crystal	case	functional	remark	mean Δ bond vector, doped vs undoped, in cation layer 7 from the dopant-side face [Å]
unsupported MgO(100) film (NaCl structure, Fm-3m, 7 cation layers)	dopants in the second cation layer: 1 Ca for Mg in a bare 3×3 cell of 79 Å²	r2SCAN+rVV10	not checked against measurements	0.00